| Crystal | Symmetry | Case | Theory | Remark | Result |
|---|---|---|---|---|---|
| AlB2-type LuB$_2$ | - | r²SCAN geometry | PBEsol + Boltzmann transport with a constant relaxation time | the same calculation in r2SCAN missed its lab check on Hall coefficients for a constant mean free path | ordinary Hall effect (OHE) coefficient in a weak a-axis magnetic field at 295 K (negative for electrons) 0.741 ×10⁻¹⁰ m³/C; R$_H$ (ordinary, B → 0, B ∥ c, T = 295 K, negative if electron-like) 0.299 ×10⁻¹⁰ m³/C; ordinary R$_H$ at 295 K (low-field limit, directional average, negative if electron-like) 0.594 ×10⁻¹⁰ m³/C |
| Pt1 Y2 | Pnma | r²SCAN geometry, b < a < c setting | LAK + Boltzmann transport with a constant relaxation time | the same calculation in r2SCAN missed its lab check on Hall coefficients for a constant mean free path; so anisotropic that a polycrystal's value can lie far from the mean | ordinary Hall effect (OHE) coefficient in a weak a-axis magnetic field at 295 K (negative for electrons) -3.06 ×10⁻¹⁰ m³/C; low-field Hall coefficient R$_0$ for H ∥ b at T = 295 K -13.6 ×10⁻¹⁰ m³/C; R$_H$ (ordinary, B → 0, B ∥ c, T = 295 K, negative if electron-like) 1.49 ×10⁻¹⁰ m³/C; ordinary R$_H$ at 295 K (low-field limit, directional average, negative if electron-like) -5.05 ×10⁻¹⁰ m³/C |
| Ni2 Sb1 Te2 | P6$_3$/mmc | r²SCAN geometry | HSE06 + Boltzmann transport with a constant relaxation time | the same calculation in r2SCAN missed its lab check on Hall coefficients for a constant mean free path; without dispersion, so weakly bound layers or chains may lie too far apart; a component's sign depends on the scattering that is assumed; so anisotropic that a polycrystal's value can lie far from the mean | ordinary Hall effect (OHE) coefficient in a weak a-axis magnetic field at 295 K (negative for electrons) 6.06 ×10⁻¹⁰ m³/C; R$_H$ (ordinary, B → 0, B ∥ c, T = 295 K, negative if electron-like) 7.26 ×10⁻¹⁰ m³/C; ordinary R$_H$ at 295 K (low-field limit, directional average, negative if electron-like) 6.46 ×10⁻¹⁰ m³/C |
| La1 Mg2 Ni1 | Cmcm | DFT-r2SCAN optimised structure, a$_0$ < c$_0$ < b$_0$ | r2SCAN+SOC + Boltzmann transport with a constant relaxation time | the same calculation in r2SCAN missed its lab check on Hall coefficients for a constant mean free path; a component's sign depends on the scattering that is assumed; so anisotropic that a polycrystal's value can lie far from the mean | ordinary Hall effect (OHE) coefficient in a weak a-axis magnetic field at 295 K (negative for electrons) 8.44 ×10⁻¹⁰ m³/C; low-field Hall coefficient R$_0$ for H ∥ b at T = 295 K -1.90 ×10⁻¹⁰ m³/C; R$_H$ (ordinary, B → 0, B ∥ c, T = 295 K, negative if electron-like) -6.81 ×10⁻¹⁰ m³/C; ordinary R$_H$ at 295 K (low-field limit, directional average, negative if electron-like) -0.090 ×10⁻¹⁰ m³/C |
| Bi3 Sr4 | I-43d | r²SCAN geometry | PBEsol + Boltzmann transport with a constant relaxation time | the same calculation in r2SCAN missed its lab check on Hall coefficients for a constant mean free path; without dispersion, so weakly bound layers or chains may lie too far apart | ordinary R$_H$ at 295 K (low-field limit, negative if electron-like) 40.7 ×10⁻¹⁰ m³/C |
| A15 Mo$_3$Ge | - | r²SCAN geometry | PBEsol + Boltzmann transport with a constant relaxation time | the same calculation in r2SCAN missed its lab check on Hall coefficients for a constant mean free path; the mean Hall coefficient's sign depends on the scattering that is assumed | ordinary R$_H$ at 295 K (low-field limit, negative if electron-like) 0.247 ×10⁻¹⁰ m³/C |
| La2 Ni3 | Cmce | DFT-r2SCAN optimised structure, a$_0$ < c$_0$ < b$_0$ | r2SCAN+SOC + Boltzmann transport with a constant mean free path | the same calculation in r2SCAN missed its lab check; the mean Hall coefficient's sign depends on the scattering that is assumed | ordinary Hall effect (OHE) coefficient in a weak a-axis magnetic field at 295 K (negative for electrons) -0.448 ×10⁻¹⁰ m³/C; low-field Hall coefficient R$_0$ for H ∥ b at T = 295 K 1.72 ×10⁻¹⁰ m³/C; R$_H$ (ordinary, B → 0, B ∥ c, T = 295 K, negative if electron-like) -3.23 ×10⁻¹⁰ m³/C; ordinary R$_H$ at 295 K (low-field limit, directional average, negative if electron-like) -0.652 ×10⁻¹⁰ m³/C |
| Ge2 Ni1 Y1 | Cmcm | DFT-r2SCAN optimised structure, a$_0$ < c$_0$ < b$_0$ | HSE06 + Boltzmann transport with a constant mean free path | the same calculation in r2SCAN missed its lab check; a component's sign depends on the scattering that is assumed | ordinary Hall effect (OHE) coefficient in a weak a-axis magnetic field at 295 K (negative for electrons) 5.91 ×10⁻¹⁰ m³/C; low-field Hall coefficient R$_0$ for H ∥ b at T = 295 K 1.13 ×10⁻¹⁰ m³/C; R$_H$ (ordinary, B → 0, B ∥ c, T = 295 K, negative if electron-like) 0.320 ×10⁻¹⁰ m³/C; ordinary R$_H$ at 295 K (low-field limit, directional average, negative if electron-like) 2.45 ×10⁻¹⁰ m³/C |